Compound & System & Functional & Remark & (+2/0) charge transition level above the VBM of Si$_{0.75}$Ge$_{0.25}$ [eV] & E$_c$ − E(+2/0), Si$_{0.75}$Ge$_{0.25}$ [eV] & Thermodynamic transition level ε(+2/0) relative to the valence band maximum of amorphous SiO$_2$ [eV] & Trap level (+2/0) below E$_C$ of a-SiO$_2$ [eV] & (-2/-3) charge transition level above the VBM of Si$_{0.75}$Ge$_{0.25}$ [eV] & E$_c$ − E(-2/-3), Si$_{0.75}$Ge$_{0.25}$ [eV] \\
\hline
near-interface Ge vacancy in SiO$_2$/Si$_{0.75}$Ge$_{0.25}$(110) (Si$_{0.75}$Ge$_{0.25}$ pseudomorphic to Si) & 2.9 Å into the Si0.75Ge0.25 from interface 1, at a site bonded to 1 Ge + 3 Si & hybrid DFT (HSE06) & one site in one model; one charge is only metastable; the defect moves or rebonds away from this site; not converged with the cell's size; this method missed its lab check & -0.18 & 1.07 & 3.64 & 3.83 & 1.26 & -0.36 \\